Calculated properties

According to LAK on r2SCAN geometries, an O atom (bonded to 4 In; to 4 In and 1 Zn without the defect; 2.63 Å from the defect) at an O vacancy holding two H (charge 0; as two H on metals; the missing O was bonded to 2 In and 1 Ga; nearest metals Ga at 1.9 Å, In at 2.0 Å, In at 2.5 Å, Zn at 3.1 Å and Ga at 3.4 Å) in a-InGaZnO₄ obtained at a quenching rate of 3 K ps⁻¹ (remark: such values missed their lab check; a learned potential made the glass) has an electric quadrupole coupling constant C_Q of the O-17 nucleus of 2.84 MHz.